{"formula": "O vacancy with added H near the Al2O3/GaN(0001) interface", "case": "1.1 Å from the N-face GaN (000-1) interface (interface 2) into the amorphous Al2O3", "xc": "HSE06 hybrid DFT", "remark": "one site in one model; the defect moves or rebonds away from this site; the passivant doesn't stay bonded at the defect; includes a wider rearrangement of the stack; its depth differs with its charge; not checked against measurements", "binding energy of H relative to a free H atom (positive if bound), charge state 0 before and after binding [eV]": 1.56, "binding energy with respect to free atomic hydrogen for a Fermi level at the GaN conduction-band edge (positive means favourable) [eV]": 2.03}
{"formula": "nitrogen substituting for oxygen together with added hydrogen near the amorphous Al2O3/amorphous InGaZnO4 interface", "case": "0.6 Å into the a-InGaZnO4 from interface 2", "xc": "HISS", "remark": "one site in one model; includes a wider rearrangement of the stack; an unsure charge correction; the passivant doesn't stay bonded at the defect; not checked against measurements", "binding energy of H relative to a free H atom (positive if bound), charge state +3 before and after binding [eV]": 3.77, "binding energy of H relative to a free H atom (positive if bound), charge state +2 before and after binding [eV]": 4.48}